Simulation summary

RuSi [Pm-3m, #221], K in solid solution, element-rich limits at μi = μi(pure element) or where a vacancy formation energy reaches zero, other compounds neglected; RPBE on r2SCAN geometries (remark: the same calculation in r2SCAN missed its lab check; may not be converged with the cell's size; this route is in doubt); equilibrium activation energy Q for diffusion via Ru vacancies in the Ru-rich limit, measured from its lowest-energy site: 6.02 eV; activation energy for Si-vacancy-mediated diffusion at equilibrium under Ru-rich conditions, referenced to the most stable site: 1.80 eV; activation energy for Ru-vacancy-mediated diffusion at equilibrium under Si-rich conditions, referenced to the most stable site: 4.61 eV; equilibrium activation energy Q for diffusion via Si vacancies in the Si-rich limit, measured from its lowest-energy site: 2.27 eV
Ru2Al3 [I4/mmm, #139], Cu in solid solution, element-rich limits at μi = μi(pure element) or where a vacancy formation energy reaches zero, other compounds neglected; DFT (r2SCAN) (remark: this method missed its lab check; this route is in doubt); equilibrium activation energy Q for diffusion via Ru vacancies in the Ru-rich limit, measured from its lowest-energy site: 6.30 eV; activation energy for Al-vacancy-mediated diffusion at equilibrium under Ru-rich conditions, referenced to the most stable site: 2.91 eV; activation energy for Ru-vacancy-mediated diffusion at equilibrium under Al-rich conditions, referenced to the most stable site: 3.73 eV; equilibrium activation energy Q for diffusion via Al vacancies in the Al-rich limit, measured from its lowest-energy site: 6.73 eV